First-principles data

ωB97M-V/SMD//B3LYP-D4 predicts that the intermediate in the aqueous cleavage of the Si-O bond of Si(OH)3-OH by HF (no further explicit waters, etchant at 1 mol/L, associative path; at this point: adduct) has a WBI of the Si–O bond to the leaving group of 0.30, an IAO net charge q(Si) of the central atom of 1.95 e, an IAO partial charge of the leaving oxygen atom of -0.68 e and a Si-F WBO (newly formed bond) of 0.54.

ωB97M-V/SMD//B3LYP-D4 predicts that the second intermediate in the aqueous cleavage of the Si-O bond of Si(OPO(OH)2)(OSiH3)2-OSiH3 (a cluster model of SiO2) by water (helped by H3PO4) (3 further explicit waters, etchant at 1 mol/L, associative path; at this point: adduct) has a WBI of the Si–O bond to the leaving group of 0.69, an IAO net charge q(Si) of the central atom of 1.88 e and an IAO partial charge of the leaving oxygen atom of -1.01 e.

ωB97M-V/SMD//B3LYP-D4 gives the second transition state in the aqueous cleavage of the Si-O bond of Si(OSiH3)2(OH)-OSiH3 (a cluster model of SiO2) by HF with HCl (3 further explicit waters, etchant at 1 mol/L, its parts already together, associative path; at this point: H transfer) a WBI of the Si–O bond to the leaving group of 0.47, an IAO net charge q(Si) of the central atom of 1.93 e and an IAO partial charge of the leaving oxygen atom of -0.90 e.

ωB97M-V/SMD//B3LYP-D4 gives the first transition state in the aqueous cleavage of the Si-O bond of Si(CH3)(OH)2-OSiH3 (a cluster model of a low-k organosilicate) by HF with acetic acid (3 further explicit waters, etchant at 1 mol/L, its parts already together, associative path; at this point: Si-F forms) a WBI of the Si–O bond to the leaving group of 0.61, an IAO net charge q(Si) of the central atom of 1.81 e, an IAO partial charge of the leaving oxygen atom of -1.02 e and a Wiberg index of the developing Si···F bond of 0.21.

ωB97M-V/SMD//B3LYP-D4 predicts that the second transition state in the aqueous cleavage of the Si-O bond of Si(NHSiH3)2(OH)-OSiH3 (a cluster model of silicon oxynitride) by HF (3 further explicit waters, etchant at 1 mol/L, associative path; at this point: H transfer) has a WBI of the Si–O bond to the leaving group of 0.39, an IAO net charge q(Si) of the central atom of 1.82 e and an IAO partial charge of the leaving oxygen atom of -0.90 e.

ωB97M-V/SMD//B3LYP-D4 predicts that the SiO2 model cluster Si(OSiH3)2F-OSiH3 at the second transition state of its silicon–oxygen bond scission by HF in aqueous medium (3 further explicit waters, etchant at 1 mol/L, associative path; at this point: Si-O breaks and H transfer) has a WBI of the Si–O bond to the leaving group of 0.20, an IAO net charge q(Si) of the central atom of 2.01 e and an IAO partial charge of the leaving oxygen atom of -0.88 e.

ωB97M-V/SMD//B3LYP-D4 gives the first intermediate in the aqueous cleavage of the Si-O bond of Si(OH)3-OB(OH)2 (a cluster model of borosilicate glass) by water (3 further explicit waters, in pure water, associative path; at this point: adduct) a WBI of the Si–O bond to the leaving group of 0.58, an IAO net charge q(Si) of the central atom of 1.90 e and an IAO partial charge of the leaving oxygen atom of -0.89 e.

ωB97M-V/SMD//B3LYP-D4 predicts that the intermediate in the aqueous cleavage of the Si-O bond of Si(OH)-O at a corner of the cube Si8O12, whose other corners bear H (a cluster model of SiO2) by F⁻ (3 further explicit waters, etchant at 1 mol/L, associative path; at this point: adduct) has a WBI of the Si–O bond to the leaving group of 0.69, an IAO net charge q(Si) of the central atom of 1.89 e, an IAO partial charge of the leaving oxygen atom of -1.01 e and a Si-F WBO (newly formed bond) of 0.32.